Calculated properties

M'-yttrium orthotantalate, (100)-plane biaxial strain: +3% by DFT (PBEsol) → longest O bond length in the first coordination shell 2.002 Å, lattice strain perpendicular to the (100) planes -2.016 %
monoclinic InAl6 (space group C2/m, no. 12) by PET-OMat-S (machine-learned potential) → Voigt–Reuss–Hill shear modulus 14.32 GPa, Young's modulus E in the Hill approximation 39.66 GPa